DFT results

| Compound | Space group | Functional | Net magnetic moment [μB per atom] |
|---|---|---|---|
| Cs3Na2SnAs3 | P-62m | r2SCAN+rVV10 | 0.00 |
| Mo6ReRh | Pm-3 | r2SCAN | 0.00 |
| Sr2RhH5 | I4mm | r2SCAN+rVV10 | 0.00 |
| Rb4MgZnO4 | I222 | r2SCAN | 0.00 |
| Sc5Pt4Si6 | Immm | r2SCAN | 0.00 |
| Li3BiSe2Br2 | P3m1 | r2SCAN+D4 | 0.00 |
| Tl3VO3S | P6_3 | r2SCAN | 0.00 |
| AgCu2Se2 | P-42_1m | r2SCAN | 0.00 |
| Lu3BeB5 | P-62m | r2SCAN | 0.00 |
| SrAgP | P-6m2 | r2SCAN+rVV10 | 0.00 |
| lithium fluoride (LiF) | P4_2/mnm | r2SCAN+rVV10 | 0.00 |
| Nb6PtAg | Pm-3 | PBE | 0.00 |
| Hf3C2As | P6_3/mmc | PBEsol | 0.00 |
| YTc3B2 | P6/mmm | r2SCAN | 0.00 |
| Pd3Te2 | R32 | r2SCAN | 0.00 |
| L10 ZrHg | P4/mmm | PBEsol | 0.00 |